{"formula": "cleavage of the Si–H bond in Si(SiH3)(OH)2-H (Si cluster model) by aqueous NH2O⁻", "case": "3 further explicit waters, etchant at 1 mol/L, associative path", "xc": "ωB97M-V/C-PCM//B3LYP-D4", "remark": "this method missed its lab check", "Gibbs energy of the reactant complex relative to the separated reactants (25 °C) [kJ/mol]": -34.0, "Gibbs energy of the first transition state relative to the separated reactants (Si-O forms and H transfer, 25 °C) [kJ/mol]": 5.9, "Gibbs energy of the first intermediate relative to the separated reactants (adduct, 25 °C) [kJ/mol]": -18.3, "Gibbs energy of the second transition state relative to the separated reactants (Si-H breaks, 25 °C) [kJ/mol]": 28.7, "Gibbs energy of the second intermediate relative to the separated reactants (with the bond broken and a new group on the center, 25 °C) [kJ/mol]": -2.5, "Gibbs energy of the third transition state relative to the separated reactants (H transfer, 25 °C) [kJ/mol]": 1.6}
{"formula": "the aqueous cleavage of the Si-C bond of Si(OSiH3)2(OH)-CH3 (a cluster model of a low-k organosilicate) by two HF", "case": "3 further explicit waters, etchant at 1 mol/L, its parts already together, associative path", "xc": "LC-ωPBE-D3(BJ)/SMD//B3LYP-D4", "remark": "this method missed its lab check", "Gibbs energy of the reactant complex relative to the separated reactants (25 °C) [kJ/mol]": 30.7, "Gibbs energy of the first transition state relative to the separated reactants (Si-F forms and H transfer, 25 °C) [kJ/mol]": 80.7, "Gibbs energy of the intermediate relative to the separated reactants (adduct, 25 °C) [kJ/mol]": 62.0, "Gibbs energy of the second transition state relative to the separated reactants (Si-C breaks and 2 H transfers, 25 °C) [kJ/mol]": 177.4, "Gibbs energy of the product complex relative to the separated reactants (25 °C) [kJ/mol]": -71.0}
{"formula": "hydrolysis of the Si–O bond of Si(CH3)3-OH (a low-k organosilicate cluster model) in aqueous solution", "case": "3 further explicit waters, in pure water, direct path with no adduct", "xc": "PBE0-D3(BJ)/SMD//B3LYP-D4", "remark": "this method missed its lab check", "Gibbs energy of the reactant complex relative to the separated reactants (25 °C) [kJ/mol]": 12.8, "Gibbs energy of the transition state relative to the separated reactants (Si-O forms, Si-O breaks and 4 H transfers, 25 °C) [kJ/mol]": 153.4, "Gibbs energy of the product complex relative to the separated reactants (25 °C) [kJ/mol]": 11.1}
{"formula": "the aqueous cleavage of the Si-Si bond of SiF2-Si on an edge of a ten-atom cage cut from silicon and capped with H, as on a (100) face (a cluster model of silicon) by water (helped by H3PO4)", "case": "3 further explicit waters, etchant at 1 mol/L, associative path", "xc": "PBE0-D3(BJ)/SMD//B3LYP-D4", "remark": "this method missed its lab check", "Gibbs energy of the reactant complex relative to the separated reactants (25 °C) [kJ/mol]": 28.5, "Gibbs energy of the first transition state relative to the separated reactants (Si-O forms and 2 H transfers, 25 °C) [kJ/mol]": 59.3, "Gibbs energy of the intermediate relative to the separated reactants (adduct, 25 °C) [kJ/mol]": 36.6, "Gibbs energy of the second transition state relative to the separated reactants (Si-Si breaks and 2 H transfers, 25 °C) [kJ/mol]": 80.5, "Gibbs energy of the product complex relative to the separated reactants (25 °C) [kJ/mol]": -51.4}
{"formula": "cleavage of the Ge–H bond in the SiGe cluster model Ge(GeH3)(SiH3)2-H by aqueous F⁻", "case": "3 further explicit waters, etchant at 1 mol/L, direct path with no adduct", "xc": "PBE0-D3(BJ)/SMD//B3LYP-D4", "remark": "this method missed its lab check", "Gibbs energy of the reactant complex relative to the separated reactants (25 °C) [kJ/mol]": 34.2, "Gibbs energy of the transition state relative to the separated reactants (Ge-F forms, Ge-H breaks and H transfer, 25 °C) [kJ/mol]": 181.2, "Gibbs energy of the product complex relative to the separated reactants (25 °C) [kJ/mol]": 70.2}
{"formula": "Sc–N bond cleavage in Sc(OH)F(H2O)-NHSc(OH)2(H2O) (a cluster model of ScN) by OH⁻ in aqueous solution", "case": "3 further explicit waters, etchant at 1 mol/L, hydrolysis", "xc": "r2SCAN-D4/SMD//B3LYP-D4", "remark": "this method missed its lab check; includes the metal's uptake of water; the metal may hold too few waters; forms with a further bridge, which can be much lower, were left out", "Gibbs energy of the reactant complex relative to the separated reactants (25 °C) [kJ/mol]": -92.8, "Gibbs energy of the transition state relative to the separated reactants (Sc-N breaks and H transfer, 25 °C) [kJ/mol]": -50.3, "Gibbs energy of the product complex relative to the separated reactants (25 °C) [kJ/mol]": -151.3}
{"formula": "water attack on cluster-modeled InP (In(OH)2(H2O)-PH2) with In-P bond rupture in aqueous solution", "case": "4 further explicit waters, in pure water, hydrolysis", "xc": "r2SCAN-D4/SMD//B3LYP-D4", "remark": "this method missed its lab check; includes the metal's uptake of water; the metal may hold too few waters", "Gibbs energy of the reactant complex relative to the separated reactants (25 °C) [kJ/mol]": -21.6, "Gibbs energy of the intermediate relative to the separated reactants (with the bond whole and no new group other than water on the metal, 25 °C) [kJ/mol]": 13.1}
{"formula": "water attack on cluster-modeled SiO2 (Si(OH)2F-OSiH3) with Si-O bond rupture in aqueous solution", "case": "2 further explicit waters, in pure water, associative path", "xc": "PBE0-D3(BJ)/SMD//B3LYP-D4", "remark": "this method missed its lab check", "Gibbs energy of the reactant complex relative to the separated reactants (25 °C) [kJ/mol]": 3.1, "Gibbs energy of the first transition state relative to the separated reactants (Si-O forms, 25 °C) [kJ/mol]": 40.7, "Gibbs energy of the first intermediate relative to the separated reactants (adduct, 25 °C) [kJ/mol]": 35.8, "Gibbs energy of the second intermediate relative to the separated reactants (adduct, 25 °C) [kJ/mol]": 58.3, "Gibbs energy of the third intermediate relative to the separated reactants (adduct, 25 °C) [kJ/mol]": 49.7, "Gibbs energy of the fourth transition state relative to the separated reactants (Si-O breaks, 25 °C) [kJ/mol]": 52.1}
{"formula": "Si-Si bond cleavage in SiH2(SiH3)-SiH3 (a cluster model of silicon) by OH⁻ in aqueous solution", "case": "6 further explicit waters, etchant at 1 mol/L, associative path", "xc": "ωB97M-V/C-PCM//B3LYP-D4", "remark": "this method missed its lab check", "Gibbs energy of the reactant complex relative to the separated reactants (25 °C) [kJ/mol]": 34.4, "Gibbs energy of the first transition state relative to the separated reactants (Si-O forms, 25 °C) [kJ/mol]": 46.0, "Gibbs energy of the first intermediate relative to the separated reactants (adduct, 25 °C) [kJ/mol]": 33.3, "Gibbs energy of the second transition state relative to the separated reactants (Si-Si breaks, 25 °C) [kJ/mol]": 57.8, "Gibbs energy of the second intermediate relative to the separated reactants (with the bond broken and a new group on the center, 25 °C) [kJ/mol]": 36.2, "Gibbs energy of the third transition state relative to the separated reactants (H transfer, 25 °C) [kJ/mol]": 37.0}
{"formula": "Ge-H cleavage, GeH2(SiH3)-H cluster for SiGe, HF2⁻ with NH4⁺, aqueous", "case": "3 further explicit waters, etchant at 1 mol/L, its parts already together, direct path with no adduct", "xc": "ωB97M-V/SMD//B3LYP-D4", "remark": "this method missed its lab check", "Gibbs energy of the reactant complex relative to the separated reactants (25 °C) [kJ/mol]": 28.2, "Gibbs energy of the transition state relative to the separated reactants (Ge-F forms, Ge-H breaks and H transfer, 25 °C) [kJ/mol]": 131.4, "Gibbs energy of the product complex relative to the separated reactants (25 °C) [kJ/mol]": 18.7}
{"formula": "aqueous cleavage of the Zn-O bond of Zn(OH)(H2O)2-OZn(OH)(H2O)2 (a cluster model of an oxide of In, Ga, Zn or Sn, such as IGZO or ITO) by HO2⁻ (keeping its O-O bond)", "case": "3 further explicit waters, etchant at 1 mol/L, a path on which the metal first binds the new group", "xc": "PBE0-D3(BJ)/SMD//B3LYP-D4", "remark": "this method missed its lab check; includes the metal's uptake of water; the metal may hold too few waters; forms with a further bridge, which can be much lower, were left out", "Gibbs energy of the reactant complex relative to the separated reactants (25 °C) [kJ/mol]": -39.5}
{"formula": "tin silicate model compound SiF3-OSn(OH)3 undergoing Si–O cleavage by H3PO4 in aqueous medium", "case": "3 further explicit waters, etchant at 1 mol/L, associative path", "xc": "r2SCAN-D4/SMD//B3LYP-D4", "remark": "this method missed its lab check; includes the metal's uptake of water; the metal may hold too few waters; forms with a further bridge, which can be much lower, were left out", "Gibbs energy of the reactant complex relative to the separated reactants (25 °C) [kJ/mol]": -61.7, "Gibbs energy of the first transition state relative to the separated reactants (Si-O forms, 25 °C) [kJ/mol]": -26.9, "Gibbs energy of the first intermediate relative to the separated reactants (adduct, 25 °C) [kJ/mol]": -56.0, "Gibbs energy of the second transition state relative to the separated reactants (2 H transfers, 25 °C) [kJ/mol]": -33.1, "Gibbs energy of the second intermediate relative to the separated reactants (adduct, 25 °C) [kJ/mol]": -38.8, "Gibbs energy of the third transition state relative to the separated reactants (Si-O forms, 25 °C) [kJ/mol]": -28.2}
{"formula": "aqueous oxidation of the Si-H bond of Si(OSiH3)2(SiH3)-H (a cluster model of silicon's native oxide) by ClO⁻", "case": "3 further explicit waters, etchant at 1 mol/L, multistep oxidation", "xc": "ωB97M-V/SMD//B3LYP-D4", "remark": "this method missed its lab check", "Gibbs energy of the reactant complex relative to the separated reactants (25 °C) [kJ/mol]": 34.0, "Gibbs energy of the intermediate relative to the separated reactants (adduct, 25 °C) [kJ/mol]": 18.5, "Gibbs energy of the second transition state relative to the separated reactants (H-O forms, Si-H breaks and O-Cl breaks, 25 °C) [kJ/mol]": 67.1, "Gibbs energy of the product complex relative to the separated reactants (25 °C) [kJ/mol]": -408.4}
{"formula": "the aqueous oxidation of the Si-Ge bond of SiH3-GeH3 (a cluster model of SiGe) by H2O2 with NH3", "case": "3 further explicit waters, etchant at 1 mol/L, its parts already together, multistep oxidation", "xc": "PBE0-D3(BJ)/SMD//B3LYP-D4", "remark": "this method missed its lab check", "Gibbs energy of the reactant complex relative to the separated reactants (25 °C) [kJ/mol]": 26.2, "Gibbs energy of the first transition state relative to the separated reactants (Si-O forms, 25 °C) [kJ/mol]": 58.0, "Gibbs energy of the intermediate relative to the separated reactants (adduct, 25 °C) [kJ/mol]": 54.0, "Gibbs energy of the second transition state relative to the separated reactants (Ge-O forms, Si-Ge breaks, O-O breaks and H transfer, 25 °C) [kJ/mol]": 73.8, "Gibbs energy of the product complex relative to the separated reactants (25 °C) [kJ/mol]": -382.8}
{"formula": "cleavage of Ga-N in Ga(OH)2(H2O)-NHGa(OH)2(H2O) by HOOC-COOH in water, Ga(OH)2(H2O)-NHGa(OH)2(H2O) being a cluster model of GaN", "case": "3 further explicit waters, etchant at 1 mol/L, a path on which the metal first binds the new group", "xc": "ωB97M-V/SMD//B3LYP-D4", "remark": "this method missed its lab check; includes the metal's uptake of water; the metal may hold too few waters; forms with a further bridge, which can be much lower, were left out", "Gibbs energy of the reactant complex relative to the separated reactants (25 °C) [kJ/mol]": -26.6, "Gibbs energy of the first transition state relative to the separated reactants (Ga-O forms and H transfer, 25 °C) [kJ/mol]": -18.4, "Gibbs energy of the first intermediate relative to the separated reactants (with the bond whole and a new group other than water on the metal, 25 °C) [kJ/mol]": -37.1, "Gibbs energy of the second transition state relative to the separated reactants (Ga-O forms, 25 °C) [kJ/mol]": -33.9, "Gibbs energy of the second intermediate relative to the separated reactants (with the bond whole and a new group other than water on the metal, 25 °C) [kJ/mol]": -80.4, "Gibbs energy of the product complex relative to the separated reactants (25 °C) [kJ/mol]": -104.4}
{"formula": "rupture of the Si–N linkage of Si(NH2)3–NH2 (a molecular model of silicon nitride) on reaction with the F⁻ ion in water", "case": "2 further explicit waters, etchant at 1 mol/L, associative path", "xc": "ωB97M-V/C-PCM//B3LYP-D4", "remark": "this method missed its lab check", "Gibbs energy of the reactant complex relative to the separated reactants (25 °C) [kJ/mol]": 36.0, "Gibbs energy of the first transition state relative to the separated reactants (Si-F forms, 25 °C) [kJ/mol]": 65.7, "Gibbs energy of the first intermediate relative to the separated reactants (adduct, 25 °C) [kJ/mol]": 45.5, "Gibbs energy of the second transition state relative to the separated reactants (H transfer, 25 °C) [kJ/mol]": 50.5, "Gibbs energy of the second intermediate relative to the separated reactants (adduct, 25 °C) [kJ/mol]": 50.6, "Gibbs energy of the third transition state relative to the separated reactants (Si-N breaks, 25 °C) [kJ/mol]": 69.6}
{"formula": "aqueous cleavage of the Si-O bond of SiF-O at a corner of the cube Si8O12, whose other corners bear H (a cluster model of SiO2) by HF2⁻", "case": "3 further explicit waters, etchant at 1 mol/L, associative path", "xc": "ωB97M-V/SMD//B3LYP-D4", "remark": "this method missed its lab check", "Gibbs energy of the reactant complex relative to the separated reactants (25 °C) [kJ/mol]": 29.5, "Gibbs energy of the first transition state relative to the separated reactants (Si-F forms, 25 °C) [kJ/mol]": 41.4, "Gibbs energy of the first intermediate relative to the separated reactants (adduct, 25 °C) [kJ/mol]": 25.2, "Gibbs energy of the second transition state relative to the separated reactants (Si-F forms and H transfer, 25 °C) [kJ/mol]": 41.8, "Gibbs energy of the second intermediate relative to the separated reactants (adduct, 25 °C) [kJ/mol]": 29.2, "Gibbs energy of the third intermediate relative to the separated reactants (adduct, 25 °C) [kJ/mol]": 15.8}
{"formula": "reaction of F⁻ with Si(OH)3-CF3 in water that breaks the Si-C bond (cluster model of an as-made or post-plasma low-k film)", "case": "3 further explicit waters, etchant at 1 mol/L, associative path", "xc": "PBE0-D3(BJ)/SMD//B3LYP-D4", "remark": "this method missed its lab check", "Gibbs energy of the reactant complex relative to the separated reactants (25 °C) [kJ/mol]": -1.5, "Gibbs energy of the first transition state relative to the separated reactants (Si-F forms, 25 °C) [kJ/mol]": 19.8, "Gibbs energy of the intermediate relative to the separated reactants (adduct, 25 °C) [kJ/mol]": -13.8, "Gibbs energy of the second transition state relative to the separated reactants (Si-C breaks and H transfer, 25 °C) [kJ/mol]": 56.3, "Gibbs energy of the product complex relative to the separated reactants (25 °C) [kJ/mol]": -86.2}
{"formula": "Mo–O bond cleavage in MoO2(OH)-OMoO2OH (a cluster model of MoO3) by OH⁻ in aqueous solution", "case": "6 further explicit waters, etchant at 1 mol/L, hydrolysis", "xc": "PBE0-D3(BJ)/SMD//B3LYP-D4", "remark": "this method missed its lab check; includes the metal's uptake of water; the metal may hold too few waters; forms with a further bridge, which can be much lower, were left out", "Gibbs energy of the reactant complex relative to the separated reactants (25 °C) [kJ/mol]": -96.3, "Gibbs energy of the transition state relative to the separated reactants (Mo-O breaks, 25 °C) [kJ/mol]": -74.4, "Gibbs energy of the product complex relative to the separated reactants (25 °C) [kJ/mol]": -98.0}
{"formula": "the aqueous cleavage of the Ga-O bond of GaCl2(H2O)-OGa(OH)2(H2O) (a cluster model of Ga2O3) by HF", "case": "3 further explicit waters, etchant at 1 mol/L, a path on which the metal first binds the new group", "xc": "LC-ωPBE-D3(BJ)/SMD//B3LYP-D4", "remark": "this method missed its lab check; includes the metal's uptake of water; the metal may hold too few waters; forms with a further bridge, which can be much lower, were left out", "Gibbs energy of the reactant complex relative to the separated reactants (25 °C) [kJ/mol]": 0.3, "Gibbs energy of the first transition state relative to the separated reactants (Ga-F forms, 25 °C) [kJ/mol]": 20.0, "Gibbs energy of the intermediate relative to the separated reactants (with the bond whole and a new group other than water on the metal, 25 °C) [kJ/mol]": -17.8, "Gibbs energy of the second transition state relative to the separated reactants (Ga-O breaks, 25 °C) [kJ/mol]": 14.6, "Gibbs energy of the product complex relative to the separated reactants (25 °C) [kJ/mol]": -4.3}
{"formula": "Si-Ge bond breaking by HF(aq) in SiGe modeled as a SiF3-Ge(SiH3)3 cluster", "case": "3 further explicit waters, etchant at 1 mol/L, associative path", "xc": "LC-ωPBE-D3(BJ)/SMD//B3LYP-D4", "remark": "this method missed its lab check", "Gibbs energy of the reactant complex relative to the separated reactants (25 °C) [kJ/mol]": 29.6, "Gibbs energy of the first intermediate relative to the separated reactants (adduct, 25 °C) [kJ/mol]": 2.5, "Gibbs energy of the second transition state relative to the separated reactants (Si-Ge breaks, 25 °C) [kJ/mol]": 84.6, "Gibbs energy of the second intermediate relative to the separated reactants (with the bond broken and a new group on the center, 25 °C) [kJ/mol]": 79.9, "Gibbs energy of the product complex relative to the separated reactants (25 °C) [kJ/mol]": -62.5}
{"formula": "aqueous cleavage of the Si-P bond of SiH2(OH)-PH2 (a cluster model of phosphorus-doped silicon) by HF with H3O⁺", "case": "3 further explicit waters, etchant at 1 mol/L, its parts already together, associative path", "xc": "DLPNO-CCSD(T)/CBS//B3LYP-D4 plus ωB97M-V/SMD solvation", "remark": "this method missed its lab check", "Gibbs energy of the reactant complex relative to the separated reactants (25 °C) [kJ/mol]": 25.9, "Gibbs energy of the first transition state relative to the separated reactants (Si-F forms and 2 H transfers, 25 °C) [kJ/mol]": 60.1, "Gibbs energy of the first intermediate relative to the separated reactants (adduct, 25 °C) [kJ/mol]": 11.9, "Gibbs energy of the second transition state relative to the separated reactants (H transfer, 25 °C) [kJ/mol]": 45.5, "Gibbs energy of the second intermediate relative to the separated reactants (adduct, 25 °C) [kJ/mol]": 5.5, "Gibbs energy of the third intermediate relative to the separated reactants (adduct, 25 °C) [kJ/mol]": -7.5}
{"formula": "In(OH)2(H2O)-OZn(OH)(H2O)2 cluster (model of an In-, Ga-, Zn- or Sn-based oxide such as IGZO or ITO) undergoing In-O bond cleavage by HF2⁻ in aqueous solution", "case": "3 further explicit waters, etchant at 1 mol/L, a path on which the metal first binds the new group", "xc": "ωB97M-V/SMD//B3LYP-D4", "remark": "this method missed its lab check; includes the metal's uptake of water; the metal may hold too few waters; forms with a further bridge, which can be much lower, were left out", "Gibbs energy of the reactant complex relative to the separated reactants (25 °C) [kJ/mol]": -27.9, "Gibbs energy of the first intermediate relative to the separated reactants (with the bond whole and a new group other than water on the metal, 25 °C) [kJ/mol]": -41.0, "Gibbs energy of the third transition state relative to the separated reactants (2 H transfers, 25 °C) [kJ/mol]": -18.9}
{"formula": "Ge-Si bond breaking by HF(aq) in SiGe modeled as a Ge(SiH3)(OH)2-SiH3 cluster", "case": "4 further explicit waters, etchant at 1 mol/L, direct path with no adduct", "xc": "LC-ωPBE-D3(BJ)/SMD//B3LYP-D4", "remark": "this method missed its lab check", "Gibbs energy of the reactant complex relative to the separated reactants (25 °C) [kJ/mol]": 20.4, "Gibbs energy of the first transition state relative to the separated reactants (Ge-F forms and Ge-Si breaks, 25 °C) [kJ/mol]": 162.8, "Gibbs energy of the intermediate relative to the separated reactants (with the bond broken and a new group on the center, 25 °C) [kJ/mol]": 158.8, "Gibbs energy of the second transition state relative to the separated reactants (2 H transfers, 25 °C) [kJ/mol]": 156.9, "Gibbs energy of the product complex relative to the separated reactants (25 °C) [kJ/mol]": -9.7}